First-principles data

DFT-r2SCAN run on CrF12K4Pt (R-3m, rhombohedral), +1% biaxial strain in the (0001) plane (remark: doubtful) finished: density of states within about 0.4 eV of the Fermi level = 0.208 states/eV per atom, spin polarisation near the Fermi level = 89.91 %
PW91 run on W5Ge3 (I4/mcm) (remark: doubtful: the average over energy may be far from the value at the Fermi level itself, and can even change the other way) finished: density of states within about 0.4 eV of the Fermi level = 0.616 states/eV per atom
DFT-PBE run on TiPtPd2Ge2 (P2/m) finished: density of states within about 0.4 eV of the Fermi level = 0.670 states/eV per atom
DFT (LDA) run on Al3In3N4P2 (P3m1, trigonal), at 6 GPa finished: density of states within about 0.4 eV of the Fermi level = 0.094 states/eV per atom
DFT (LDA) run on AlGaNi8Y2 (Cmmm, orthorhombic), +1% biaxial strain in the (010) plane finished: density of states within about 0.4 eV of the Fermi level = 0.659 states/eV per atom
DFT (LDA) run on FeLiNbO4 (Imma, orthorhombic), +2.4% uniaxial strain along [100], other dimensions held (remark: doubtful) finished: density of states within about 0.4 eV of the Fermi level = 0.373 states/eV per atom, spin polarisation near the Fermi level = -80.11 %
DFT (LDA) run on In2B5AlN8 (P3m1), +2% biaxial strain in the (0001) plane finished: density of states within about 0.4 eV of the Fermi level = 0.045 states/eV per atom
LAK run on CGe2Si9 (P3m1, trigonal), -0.8% biaxial strain in the (0001) plane finished: density of states within about 0.4 eV of the Fermi level = 0.040 states/eV per atom
DFT (LDA) run on MgPb2S6Zn3 (P4/mmm, tetragonal), on the lattice of MgPb2Sn3S6 (remark: doubtful) finished: density of states within about 0.4 eV of the Fermi level = 0.194 states/eV per atom
DFT (LDA) run on C2HfW3 (P63/mmc, hexagonal) finished: density of states within about 0.4 eV of the Fermi level = 0.727 states/eV per atom
DFT-PBEsol run on Hf3O8W (P2/m, monoclinic), on the lattice of WRu3O8 finished: density of states within about 0.4 eV of the Fermi level = 0.372 states/eV per atom
DFT-PBEsol run on Co3RuSi8 (C2/m, monoclinic) finished: density of states within about 0.4 eV of the Fermi level = 0.407 states/eV per atom
DFT-r2SCAN run on CrTe4V (Imma, orthorhombic), at 2 GPa finished: density of states within about 0.4 eV of the Fermi level = 0.564 states/eV per atom, spin polarisation near the Fermi level = 47.43 %, largest spin moment on one atom = 2.995 μB
DFT (LDA) run on Co3NiSi8 (R-3m, rhombohedral), +0.5% uniaxial strain along [11-20] finished: density of states within about 0.4 eV of the Fermi level = 0.283 states/eV per atom
DFT (LDA) run on AsGaInN (Cm, monoclinic) finished: density of states within about 0.4 eV of the Fermi level = 0.140 states/eV per atom
RPBE run on Al2Be2NiZn (Pm, monoclinic), at 12 GPa finished: density of states within about 0.4 eV of the Fermi level = 0.299 states/eV per atom